Simulation summary

an interstitial O2 molecule in amorphous In-Ga oxide (In:Ga = 2:1), at a site beside a void where it rests at charge 0 as a triplet O2 molecule, with O bonded to no metal, and O bonded to no metal / r²SCAN (remark: a learned potential made the glass; not checked against measurements, and a related check on crystals missed; one site in one model) / E_CBM - E(0/−1): 0.23 eV
oxygen interstitial (O_i) in low-density amorphous InGaZnO4, density 5.24 g/cc, at a site where it rests at charge 0 as a peroxide ion, with O bonded to Zn at 1.96 Å, Zn at 2.10 Å, In at 2.23 Å, and O bonded to Zn at 2.01 Å, In at 2.32 Å / DD-PBE0 (remark: a learned potential made the glass; not checked against measurements, and a related check on crystals missed; a single hole may be bound too weakly; one site in one model) / E_CBM - E(0/−1): 1.15 eV / E_CBM - E(−1/−2): 1.77 eV / E(0/−1) - E_VBM: 2.76 eV / E(−1/−2) - E_VBM: 2.14 eV
interstitial O in amorphous In-Ga-Zn-O with an In:Ga:Zn atomic ratio of 2:1:1, site whose relaxed q = 0 state is a peroxy group, bonds in Å: first O to Ga 2.05, In 2.49 and In 2.60, second O to In 2.15 and 2.21 / HSE06 (relaxed in HSE06) (remark: a learned potential made the glass; not checked against measurements, and a related check on crystals missed; one site in one model) / E_CBM - E(−1/−2): 1.52 eV / E(−1/−2) - E_VBM: 0.90 eV
interstitial molecular O2 in amorphous indium gallium oxide (In:Ga = 1:5), at the edge of a void, where it stays an S = 1 O2 molecule at net charge 0, one O with no metal neighbor and the other attached to Ga at 2.34 Å / r²SCAN (remark: a learned potential made the glass; not checked against measurements, and a related check on crystals missed; one site in one model) / E_CBM - E(0/−2): 0.81 eV / E_CBM - E(0/−1): 1.09 eV / E_CBM - E(−1/−2): 0.52 eV
Be atom occupying the B lattice site of a freestanding h-BN single layer / rev-vdW-DF2 (remark: the conduction band edge is a weakly bound state; such values missed their lab check) / E_CBM - E(0/−1): 3.35 eV
O-site Cl in amorphous In-Zn mixed oxide ([In]:[Zn] = 1:2), in place of an O atom that was bonded to two Zn (1.96, 2.03 Å) and two In (2.06, 2.46 Å) / DD-PBE0 (remark: a learned potential made the glass; not checked against measurements; one site in one model; the ion has left its site, so it's more like an interstitial near a neutral vacancy; a lower form of another sort isn't counted) / E_CBM - E(+1/−1): -0.18 eV
F on O's site in amorphous In-Zn oxide (In:Zn = 2:1), at an O site originally bonded to In at 2.07 Å, In at 2.15 Å, In at 2.23 Å, In at 2.52 Å / r²SCAN (remark: a learned potential made the glass; not checked against measurements; one site in one model; the ion has left its site, so it's more like an interstitial near a neutral vacancy; in a larger cell the conduction band may take its electrons) / E_CBM - E(+1/−1): -1.25 eV
O-site N in amorphous Ga-Zn mixed oxide ([Ga]:[Zn] = 1:1), O site, d(Ga–O) = 1.83, 1.88 Å and d(Zn–O) = 1.99 Å in the defect-free cell / r²SCAN (remark: a learned potential made the glass; not checked against measurements, and a related check on crystals missed; the RPA puts such levels lower in energy; one site in one model) / E_CBM - E(+1/−1): 1.03 eV